Simulation summary

With PBEsol, we obtain for site-exchange disorder in cubic AlOs (Pm$\bar{3}$m, #221) (Bragg–Williams order parameter 0.75, with 1 for perfect order and 0 for complete disorder, initialized ferromagnetically) (remark: relaxed without spin) a typical nearest-neighbour Al–Al separation of 2.71 Å, a typical distance d(Al–Os) to the closest Os atom of 2.55 Å and a typical nearest-neighbour Os–Os separation of 2.67 Å.
Calculations on Ru$_{36}$Al$_{24}$C$_{40}$ with an amorphous structure (prepared by the melt-quenching technique) with PBEsol (remark: some light atoms bonded to each other; not fully relaxed; a learned potential made the glass) yield a typical nearest Al–Al distance of 2.81 Å, a characteristic distance from Al to its nearest Ru neighbour of 2.50 Å, a characteristic distance from Al to its nearest C neighbour of 2.10 Å, a typical nearest Ru–Ru distance of 2.72 Å, a characteristic distance from Ru to its nearest C neighbour of 1.97 Å and a typical nearest C–C distance of 1.41 Å.
With PBEsol, we obtain for aluminum atoms randomly occupying scandium lattice sites in hexagonal AlSc$_{2}$ (P6$_{3}$/mmc, #194) (c = 5.9/100 per lattice site, or 9% relative to Sc sites only) a typical nearest-neighbour Al–Al separation of 3.17 Å, a typical distance d(Al–Sc) to the closest Sc atom of 2.79 Å and a typical nearest-neighbour Sc–Sc separation of 3.08 Å.